Calculated properties

Within DD-PBE0 on HSE06 geometries, a vacant arsenic site (Va_As) in gallium monoarsenide (charge +2, spin 1/2, about C3v symmetry, nucleus: Ga with 3 As at 2.41 to 2.42 Å, with the most spin, mean of 3 alike) (remark: this charge is never the stable one; the isotropic part lacks core polarization) is found to have a ⁶⁹Ga isotropic hyperfine coupling of 92.4 MHz and a dipolar hyperfine coupling T(⁶⁹Ga) (A∥ = A_iso + 2T) of 31.7 MHz. A vacancy of Ga next to a vacancy of O in β-Ga2O3 (space group C2/m) (charge 0, spin 1/2, on the Ga site with 4 O at a mean 1.84 Å and the O site with 3 Ga at a mean 1.91 Å, about Cs symmetry, nucleus: Ga with 4 O at 1.81 to 1.89 Å, 3.29 Å from the atom with the most spin, mean of 2 alike) was studied in DD-PBE0 on HSE06 geometries (remark: the isotropic part lacks core polarization), where its ⁶⁹Ga isotropic hyperfine coupling equals -2.41 MHz and its dipolar hyperfine coupling T(⁶⁹Ga) (A∥ = A_iso + 2T) equals 0.43 MHz. Within PBEsol on HSE06 geometries, a fluorine-for-nitrogen substitution next to a vacant gallium site (F_N–Va_Ga) in gallium mononitride (charge 0, spin 1/2, about C1 symmetry, nucleus: Ga with 4 N at 1.93 to 1.95 Å, 1.93 Å from the atom with the most spin) (remark: the isotropic part lacks core polarization) is found to have a ⁶⁹Ga isotropic hyperfine coupling of -74.0 MHz and a dipolar hyperfine coupling T(⁶⁹Ga) (A∥ = A_iso + 2T) of 3.36 MHz. A gallium-on-zinc antisite defect next to a zinc-on-gallium antisite defect (Ga_Zn–Zn_Ga) in indium gallium zinc oxide (space group P2/m) (Ga and Zn ordered in rows, charge +1, spin 1/2, about C1 symmetry, nucleus: Ga with 5 O at 1.88 to 2.01 Å, 1.95 Å from the atom with the most spin) was studied in PBEsol on HSE06 geometries (remark: the isotropic part lacks core polarization), where its ⁶⁹Ga isotropic hyperfine coupling equals -44.9 MHz and its dipolar hyperfine coupling T(⁶⁹Ga) (A∥ = A_iso + 2T) equals -0.28 MHz.